Computed values

TiHfCN [Cm], +1.5% uniaxial strain along [010] by DFT-PBEsol -> longest distance from Ti to its first shell of neighbours 2.240 Å, mean transverse strain -0.316 %
TiAl₂ [Cmmm, orthorhombic], -1% strain applied along the [010] axis by DFT-PBE -> longest distance from Ti to its first shell of neighbours 2.996 Å, mean transverse strain 0.242 %